When tetragonal Nb3Ni4 [I4/mmm, no. 139] is calculated with RPA@r²SCAN, the ΔEf is -0.18 eV/atom.
When tetragonal Hf3Nb2C3N2 [I4/mmm, no. 139] is calculated with hybrid DFT (HSE06), the calculated energy gap is 0.00 eV.
We ran DFT (r2SCAN) on Pb3Hg5Se8 [P3m1] (on the lattice of Pb3Hg5S8) and found that its mean nearest-neighbour (NN) spacing is 2.644 Å and its avg. 1NN shell distance (Se site) is 2.668 Å.
We ran DFT (PBEsol) on cubic TiCoCu4 [F-43m, no. 216] (constrained to the ZrCoCu4 lattice) (remark: doubtful) and found that its magnetic moment per atom is 0.04 μB per atom.
When rhombohedral RbK2Cu3Bi2 [R-3m, no. 166] is calculated with DFT (PBEsol), the bulk modulus B0 is 20 GPa.
When cubic Br (bromine) [I-43m, no. 217] is calculated with mBEEF, the CBM effective mass is 0.89 m₀.
When rhombohedral Cs2K2ZnBi2 [R-3m, no. 166] is calculated with DFT (r2SCAN), the bulk modulus B0 is 11 GPa.
We ran DFT (r2SCAN) on rhombohedral Ti2NiAl3 [R-3m, no. 166] (constrained to the Hf2NiAl3 lattice) and found that its bulk modulus B0 is 93 GPa.